Simulation summary

Formula; Space group; System; observed; Method; Result
In3BrCl3; Pm-3m; -; -; r2SCAN+rVV10, from the Fermi surface; average unscreened plasma frequency 3.33 eV
MoCoP (molybdenum cobalt phosphide); Pnma; -; -; DFT (r2SCAN); volume per atom 12 Å³ per atom
NaPb2LaSnSe5; P1; (1-10) surface; -; DFT (r2SCAN); surface energy per unit area 0.3 J/m2
Bi2Ti2O7 (bismuth titanium oxide); P32; -; -; DFT (r2SCAN); formation energy per atom -2.4 eV/atom
CdTe; R3m; -; CdTe (F-43m): band gap 1.44 eV (298 K); HSE06+D3; calculated electronic band gap 1.7 eV
WRe8C (tungsten rhenium carbide); Pmn21; -; -; DFT (r2SCAN); "fully quasi-harmonic mean linear thermal expansivity at T = 300 K computed with r2SCAN 5.8 ×10⁻⁶ K⁻¹; proportion of the positive part of the thermal expansion coefficient α at 300 K cancelled by phonons with Grüneisen parameter γ < 0, from the r2SCAN functional 0.00 %"
L12 Cu3Al; -; -; -; DFT (r2SCAN); "average C_abs/V of a small sphere in water (λ = 700–1350 nm) 0.7 μm² per μm³; average C_abs/V of a small sphere in water (λ = 400–700 nm) 24.5 μm² per μm³"
CuSn2S4 (copper tin sulfide); Fd-3m; -; -; r2SCAN+rVV10, from the optical spectrum; Drude plasma frequency 3.26 eV
ZrMo4O14 (zirconium molybdenum oxide); P-1; -; -; r2SCAN, of the electrons alone, at long wavelengths; "optical anisotropy Δn 0.213; real part of the refractive index 2.292"
CdGeO3 perovskite; -; temperature: 300, bands: hse06, carriers: electrons, doping: 19; -; strained cells' stresses (r2SCAN); AMSET input longitudinal modulus 363 GPa
MgAl2O4 (magnesium aluminum oxide); P4122; -; -; DFT (r2SCAN); lattice contribution to the thermal conductivity at 300 K, maximized over direction (Boltzmann equation, r2SCAN functional) 47.70 W/(m K)
HfTi5GaBiH2; P4/mmm; -; -; DFT-PBEsol; magnetic moment per atom 0.0 Bohr magnetons per atom
fergusonite-type SmTaO4; -; -; -; DFT (r2SCAN); volume per atom 13 Å³ per atom
Tl2Hg4AlBr3Cl6; P-1; -; -; HSEsol; volume per atom 34 Å³ per atom
Pd5Au2O8 (palladium gold oxide); Immm; (100) facet; -; DFT (r2SCAN); work function 5.6 eV
TcIrSi3; Pbcn; -; -; DFT-PBEsol; formation energy per atom -0.7 eV/atom